Calculated properties

conversion of adsorbed Ru(acac)3 into adsorbed Ru(acac)2 plus adsorbed acac on Ru(0001) covered beforehand with 3.1 C2H5 per nm², 1.59 nm² cell, acac: acetylacetonate / harmonic transition-state theory on optB88-vdW//rev-vdW-DF2 (remark: the same calculation in rev-vdW-DF2 missed its lab check on clean surfaces' barriers; a lower path may have been missed; only an estimate, as no saddle converged; may be too fast, as any rise to the separated fragments isn't counted) / base-10 logarithm of the forward reaction rate constant in s⁻¹ at 200 °C: -0.4 / base-10 logarithm of the forward reaction rate constant in s⁻¹ at 300 °C: 2.1 / base-10 logarithm of the forward reaction rate constant in s⁻¹ at 400 °C: 3.8
elementary step NH3* → NH2* + H* on NH-covered Mo(321) with 14.4 preadsorbed NH per nm², 1.11 nm² surface supercell / harmonic transition-state theory on rev-vdW-DF2 (remark: this method missed its lab check on clean surfaces' barriers; the search may have missed a lower arrangement of the layer) / base-10 logarithm of the forward reaction rate constant in s⁻¹ at 200 °C: 8.8 / base-10 logarithm of the forward reaction rate constant in s⁻¹ at 300 °C: 9.4 / base-10 logarithm of the forward reaction rate constant in s⁻¹ at 400 °C: 9.8 / log10 of the reverse rate coefficient in s⁻¹ per surface site at 300 °C, for unit coverages of the reacting species: -2.7
the reaction Rh(CH2CHCHCH2)(Cp)* + H* → Rh(CH2CHCHCH2)* + CpH* on Rh(111) precovered with 12.7 H per nm², 1.57 nm² cell / harmonic transition-state theory on optB88-vdW//rev-vdW-DF2 (remark: the same calculation in rev-vdW-DF2 missed its lab check on clean surfaces' barriers; an adsorbate's ring lies on the surface, and has nearly left its metal; an adsorbed state may be short-lived; the barrier may be too low, as DFT didn't follow the whole path; may be too fast, as any rise to the separated fragments isn't counted) / log10 k_fwd (s⁻¹ per site, unit coverages) at 200 °C: 5.4 / log10 k_fwd (s⁻¹ per site, unit coverages) at 300 °C: 6.8 / log10 k_fwd (s⁻¹ per site, unit coverages) at 400 °C: 7.8
elementary step OCFO* + * → CFO* + O* on Ir(100) / harmonic transition-state theory on RPBE//rev-vdW-DF2 / base-10 logarithm of the forward reaction rate constant in s⁻¹ at 200 °C: 2.5 / base-10 logarithm of the forward reaction rate constant in s⁻¹ at 300 °C: 4.1 / base-10 logarithm of the forward reaction rate constant in s⁻¹ at 400 °C: 5.3 / log10 of the reverse rate coefficient in s⁻¹ per surface site at 300 °C, for unit coverages of the reacting species: 5.3
reaction Al(CH3)2Cl* → Al(CH3)2* + Cl* on Al-terminated RuAl(100) precovered with 1.9 chd per nm², 1.61 nm² cell, chd: 1,3-cyclohexadiene / harmonic transition-state theory on rev-vdW-DF2 (remark: this method missed its lab check on clean surfaces' barriers; may be too fast, as any rise to the separated fragments isn't counted) / base-10 logarithm of the forward reaction rate constant in s⁻¹ at 200 °C: 7.1 / base-10 logarithm of the forward reaction rate constant in s⁻¹ at 300 °C: 8.1 / base-10 logarithm of the forward reaction rate constant in s⁻¹ at 400 °C: 8.8 / log10(s_r) at 300 °C, with s_r the reactive sticking coefficient without blocking by the layer: 0.0